DFT results

We ran rev-vdW-DF2 on Sc(acac)3 adsorbed on Al/Sc-terminated Al3Sc(111) precovered with 1.5 acac per nm² (2.03 nm² cell, acac: acetylacetonate) and found that its Bader charge on the adsorbate (net) is -3.18 e, its ΔΦ_ads is -0.85 eV and its wavenumber of the stiffest harmonic adsorbate mode is 3117 cm-1.
When the model's 2 O atoms bonded to two Si and one Hf in the amorphous SiO2 in a stack of amorphous HfO2 on amorphous SiO2 is calculated with PBEsol on HSE06 geometries (remark: atoms' shifts narrowly missed their lab check; one small model of the interface; includes this model's interface dipole), the mean initial-state ΔBE(O 1s) relative to the a-HfO2 interior average is 1.03 eV, the minimum O 1s binding-energy shift in the initial-state approximation, referenced to the mean line inside the amorphous HfO2 layer is 0.95 eV and the highest initial-state O 1s CLS from the average line in the interior of the amorphous HfO2 is 1.10 eV.